crystal  system  theory  remark  electronic contribution to the reaction energy [eV]  Gibbs free energy of reaction at 200 °C and 1 bar partial pressure of each gas [eV]  Gibbs free energy of reaction at 300 °C and 1 bar partial pressure of each gas [eV]  Gibbs free energy of reaction at 400 °C and 1 bar partial pressure of each gas [eV]
reaction 5 MoCl5(g) + 3/2 Si2Cl6(g) + 17 H2(g) → Mo5Si3(s) + 34 HCl(g)  -  rev-vdW-DF2  this method missed its lab check, putting depositions too far uphill  6.81  -0.39  -1.89  -3.36
reaction 7 Al(CH3CH(CH2)CH3)3(g) + 2 Ni(acac)2(g) → Ni2Al3(s) + 4 Al(CH3CH(CH2)CH3)2(acac)(g) + 13 CH3C(CH2)CH3(g) + 13/2 H2(g)  acac: acetylacetonate  r²SCAN+rVV10//rev-vdW-DF2  this method missed its lab check, putting depositions too far uphill  -2.16  -13.84  -15.90  -17.97
reaction CoCp(CO)2(g) + 12 H2O(g) → Co(s) + 7 CO2(g) + 29/2 H2(g)  -  rev-vdW-DF2  this method missed its lab check, putting depositions too far uphill  4.13  -2.45  -3.30  -4.19
reaction Ni(tmeda)Cl2(g) + 1/2 CH3OH(g) → Ni(s) + tmeda(g) + 1/2 CO(g) + 2 HCl(g)  tmeda: tetramethylethylenediamine  r²SCAN+rVV10//rev-vdW-DF2  this method missed its lab check, putting depositions too far uphill  2.31  0.50  0.19  -0.12
the reaction WH2Cp2(g) + 4 CH3CH2OH(g) → W(s) + 4 CH3CHO(g) + 5 C2H4(g)  -  r²SCAN+rVV10//rev-vdW-DF2  this method missed its lab check, putting depositions too far uphill  3.58  -0.27  -0.98  -1.69
reaction Mo((CH3)3CN)2Cl2(g) + chd(g) → Mo(s) + C6H6(g) + 2 CH3C(CH2)CH3(g) + H2(g) + N2(g) + 2 HCl(g)  chd: 1,3-cyclohexadiene  RPBE//rev-vdW-DF2  this method missed its lab check, putting depositions too far uphill  1.86  -2.14  -2.84  -3.55
reaction Cu(hfac)2(g) + 4 Al(CH3)3(g) → CuAl2(s) + 2 Al(hfac)(CH3)2(g) + 8/3 CH3CCH(g) + 20/3 H2(g)  hfac: hexafluoroacetylacetonate  rev-vdW-DF2  this method missed its lab check, putting depositions too far uphill  2.13  -1.96  -2.59  -3.24
the reaction CoCp2(g) + 2 SiH3N(CH3)2(g) → CoSi2(s) + 2 CH3NCH2(g) + 5 C2H2(g) + 4 H2(g)  -  rev-vdW-DF2  this method missed its lab check, putting depositions too far uphill  11.32  4.99  3.85  2.70
reaction MoCl5(g) + 13/6 SiH3CH3(g) → MoSi2(s) + 1/6 SiCl3CH3(g) + 2 CH4(g) + 9/2 HCl(g)  -  r²SCAN+rVV10//rev-vdW-DF2  this method missed its lab check, putting depositions too far uphill  -2.04  -3.81  -4.19  -4.56
the reaction Cu(hfac)(vtms)(g) + 1/2 N2H4(g) → Cu(s) + Hhfac(g) + vtms(g) + 1/2 NHNH(g)  Hhfac: hexafluoroacetylacetone (enol), hfac: hexafluoroacetylacetonate, vtms: vinyltrimethylsilane, SiC5H12  RPBE//rev-vdW-DF2  this method missed its lab check, putting depositions too far uphill  0.51  -0.46  -0.64  -0.81
reaction Ti(N(CH3)2)3Cp(g) + 6 H2(g) → Ti(s) + 3 HCN(g) + 8 CH4(g)  -  rev-vdW-DF2  this method missed its lab check, putting depositions too far uphill  0.27  -2.75  -3.45  -4.13
the reaction Ru(hfac)2(CO)2(g) + 6 HCOOH(g) → Ru(s) + 18 CO(g) + H2(g) + 12 HF(g)  hfac: hexafluoroacetylacetonate  RPBE//rev-vdW-DF2  this method missed its lab check, putting depositions too far uphill  9.39  -10.17  -13.83  -17.49
the reaction Ni(iPr-dad)2(g) + 15/2 AlI3(g) → NiAl(s) + 13/2 AlI(g) + 6 C2H2(g) + 4 HCN(g) + 16 HI(g)  iPr-dad: 1,4-diisopropyl-1,4-diazabutadiene  r²SCAN+rVV10//rev-vdW-DF2  this method missed its lab check, putting depositions too far uphill  51.43  30.96  27.36  23.74
the reaction Cu(hfac)(cod)(g) + 1/2 [AlI3]2(g) + 10 H2(g) → CuAl(s) + cod(g) + CH3CCH(g) + C2H4(g) + 2 H2O(g) + 6 HF(g) + 3 HI(g)  cod: 1,5-cyclooctadiene, hfac: hexafluoroacetylacetonate  RPBE//rev-vdW-DF2  this method missed its lab check, putting depositions too far uphill  -1.63  -3.61  -4.23  -4.81
reaction 3/2 Ti(N(CH3)2)2Cl2(g) + 5 Al(C2H5)3(g) → TiAl(s) + 3 Al(N(CH3)2)(C2H5)2(g) + Al(C2H5)2Cl(g) + 1/2 TiCl4(g) + 7/2 C2H4(g) + 7/2 C2H6(g)  -  rev-vdW-DF2  this method missed its lab check, putting depositions too far uphill  0.55  -2.34  -2.91  -3.46
reaction Ir(EtCp)(cod)(g) + AlH3(N(CH3)3)(g) → IrAl(s) + cyclo[C(CHCH3)CHCHCHCH](g) + N(CH3)3(g) + 4 C2H4(g)  cod: 1,5-cyclooctadiene  rev-vdW-DF2  this method missed its lab check, putting depositions too far uphill  0.47  -3.05  -3.76  -4.46
the reaction Ir(hfac)(CO)2(g) + Zn(C2H5)2(g) → Ir(s) + Zn(C2H5)(hfac)(g) + C2H4(g) + 2 CO(g) + 1/2 H2(g)  hfac: hexafluoroacetylacetonate  optB88-vdW//rev-vdW-DF2  this method missed its lab check, putting depositions too far uphill  1.21  -0.75  -1.11  -1.47
reaction TiCpCl3(g) + 2 SiHCl3(g) + 2 H2(g) → TiSi(s) + SiCl4(g) + CpH(g) + 5 HCl(g)  -  RPBE//rev-vdW-DF2  this method missed its lab check, putting depositions too far uphill  4.45  3.19  2.92  2.67
the reaction 5 TiI4(g) + 23 SiH3N(CH3)2(g) → Ti5Si3(s) + 23 CH3NCH2(g) + 20 SiH3I(g) + 16 H2(g)  -  rev-vdW-DF2  this method missed its lab check, putting depositions too far uphill  36.72  12.14  7.96  3.75
reaction Rh(acac)(cod)(g) + 19 H2O(g) → Rh(s) + 8 CO2(g) + 5 CO(g) + 57/2 H2(g)  acac: acetylacetonate, cod: 1,5-cyclooctadiene  rev-vdW-DF2  this method missed its lab check, putting depositions too far uphill  16.08  -1.74  -4.32  -6.96
reaction TiCpCl3(g) + 4/3 NH3(g) → TiN(s) + CpH(g) + 1/6 N2(g) + 3 HCl(g)  -  r²SCAN+rVV10//rev-vdW-DF2  this method missed its lab check, putting depositions too far uphill  2.45  1.01  0.78  0.56
the reaction 3 MoO2Br2(g) + (CH3)3CNH2(g) → MoN(s) + 2 MoOBr3(g) + 4 CO(g) + 11/2 H2(g)  -  r²SCAN+rVV10//rev-vdW-DF2  this method missed its lab check, putting depositions too far uphill  9.03  2.73  1.69  0.64
deposition of HfSi(s) from HfCl4(g) and 3 SiH3N(CH3)2(g), releasing 3 HN(CH3)2(g), 2 SiCl2(g) and 3 H2(g)  -  optB88-vdW//rev-vdW-DF2  this method missed its lab check, putting depositions too far uphill  4.60  2.22  1.72  1.23
reaction Sc(MeCp)3(g) + 3 SiH2I2(g) → ScSi(s) + 3 cyclo[C(CH2)CHCHCHCH](g) + 2 SiHI3(g) + 7/2 H2(g)  -  RPBE//rev-vdW-DF2  this method missed its lab check, putting depositions too far uphill  4.53  1.19  0.61  0.02
reaction NiCp(NO)(g) + 6/5 SiH3Cl(g) → NiSi(s) + 4/5 CpH(g) + 1/5 SiCl2(g) + CO(g) + 4/5 HCl(g) + NH3(g)  -  RPBE//rev-vdW-DF2  this method missed its lab check, putting depositions too far uphill  -1.81  -2.79  -3.02  -3.24
the reaction 1/2 [ScCl3]2(g) + 12 Al(CH3)2Cl(g) → Al3Sc(s) + 6 Al(CH3)Cl2(g) + 3 AlCl(g) + 18 CH3(g)  -  RPBE//rev-vdW-DF2  this method missed its lab check, putting depositions too far uphill  35.59  25.00  23.15  21.31
reaction Pt(CH3)3Cp(g) + 23 H2O2(g) → Pt(s) + 8 CO2(g) + 30 H2O(g)  -  RPBE//rev-vdW-DF2  this method missed its lab check, putting depositions too far uphill  -74.24  -83.45  -85.28  -87.05
reaction Ru(EtCp)2(g) + AlH3(N(CH3)3)(g) → RuAl(s) + 23/18 EtCpH(g) + 1/18 N(CH3)3(g) + 17/18 CH3NCH2(g) + 3 C2H4(g)  EtCpH: 1-ethylcyclopentadiene  rev-vdW-DF2  this method missed its lab check, putting depositions too far uphill  1.24  -1.57  -2.14  -2.70
reaction Ti(N(CH3)2)4(g) + 6 Al(CH3)2Cl(g) + 5/2 H2(g) → Al3Ti(s) + 3 Al(CH3)Cl2(g) + 4 CH3NCH2(g) + 9 CH4(g)  -  r²SCAN+rVV10//rev-vdW-DF2  this method missed its lab check, putting depositions too far uphill  -0.47  -3.60  -4.27  -4.91
reaction 2 Mo(C6H6)2(g) + (CH3)3CNH2(g) → Mo2N(s) + 5/2 C6H6(g) + CH3C(CH2)CH3(g) + 3 CH2CCH2(g)  -  optB88-vdW//rev-vdW-DF2  this method missed its lab check, putting depositions too far uphill  1.68  -1.87  -2.53  -3.19
the reaction 5 Ta(CH3)3Cl2(g) + 25/4 N2H4(g) → Ta5N6(s) + 13/4 N2(g) + 15 CH4(g) + 10 HCl(g)  -  r²SCAN+rVV10//rev-vdW-DF2  this method missed its lab check, putting depositions too far uphill  -19.39  -29.74  -31.53  -33.29
reaction NiCp2(g) + 3 Al(N(CH3)2)3(g) → NiAl3(s) + 9 CH3NCH2(g) + 5 C2H2(g) + 9/2 H2(g)  -  r²SCAN+rVV10//rev-vdW-DF2  this method missed its lab check, putting depositions too far uphill  23.11  10.38  8.14  5.89